* monoclinic In3GaTeSe3 in Pm, Pm site ordering, fraction of unlike pairs = 33%: LDA (remark: doubtful: it includes the strain energy of another functional's geometry) relative energy vs. the Pm ordering with 39% heteroatomic pairs -2.117 meV/atom